Calculated properties

formula & space group & system & functional & lowest zone-centre optic mode frequency (negative when imaginary) [cm^-1] \\
\hline
Zn$_{3}$Hg$_{2}$MgS$_{6}$ & P3m1 & under 1 GPa & r2SCAN & 19.47 \\